Simulation summary

crystal, space group, case, theory, remark, substitution energy [eV]
MgHfPt2Bi2, "Fdd2, no. 43", "Zr replacing Hf (ZrHf), 1/4 substitution", DFT-LDA, doubtful: it includes the strain energy of another functional's geometry, -0.2